{"formula": "monoclinic In3Ag5O4", "sg": "C2/m", "xc": "DFT (PBE)", "calculated VBM–CBM gap [eV]": 0.00}